We ran transition-state theory on rev-vdW-DF2//r2SCAN+rVV10 on the etch step (*CH2)2(*O)SiF + HF(g) + H2O(g) → (*CH2)(*O)SiF2 + *CH3 + H2O(g) (HF breaking the Si-C back bond, with H2O as the proton's relay; CH2 in place of two of the site's O neighbours) on OH-covered SiO2 (101) surface (α-cristobalite model) with 4.9 (Si-O)3Si-OH groups per nm² (surface area of 1.63 nm² per cell) (remark: r2SCAN+rVV10 missed its lab check on barriers) and found that its log10 of the unimolecular rate constant in s⁻¹ at 25 °C, adsorbed state to transition state is -23.4, its log10 of the unimolecular rate constant in s⁻¹ at 250 °C, adsorbed state to transition state is -8.3 and its log10 of the unimolecular rate constant in s⁻¹ at 600 °C, adsorbed state to transition state is -0.2.